DFT results

crystal, space group, case, method, remark, isotropic hfcc a(³¹P) [MHz], axial hyperfine parameter b of phosphorus-31 (with A∥ = a + 2b) [MHz]
wurtzite GaN, P63mc, "Mn on Ga's site next to P on N's site, charge +1, spin 3/2, about Cs symmetry, nucleus: P with 1 Mn at 2.21 Å and 3 Ga at 2.25 to 2.26 Å, part of the defect, 2.21 Å from the atom with the most spin", PBEsol on HSE06 geometries, the isotropic part lacks core polarization; in a test radical the isotropic part was over 25% off the all-electron value, -34.1, -12.6
zinc-blende GaP, F-43m, "Ge on P's site, charge 0, spin 1/2, about C1 symmetry, nucleus: P with 4 Ga at 2.35 to 2.37 Å, 3.83 Å from the atom with the most spin", DD-PBE0 on HSE06 geometries, sensitive to the k-mesh; the isotropic part lacks core polarization, 12.7, 11.5
4H-silicon carbide, -, "P_Si-Mg_Si complex, 4H polytype, charge 0, spin 1/2, on the quasi-cubic site of Si and the quasi-cubic site of Si, about C1 symmetry, nucleus: P with 4 C at 1.74 to 1.84 Å, part of the defect, 3.79 Å from the atom with the most spin", DD-PBE0 on HSE06 geometries, the isotropic part lacks core polarization, -4.68, 0.48